Computed values

At the PBE level, a sheet of Nb2Se2STe (+2% uniaxial strain in its plane, at right angles to a shortest lattice vector, other dimensions held) shows a computed band-gap energy of 0.00 eV.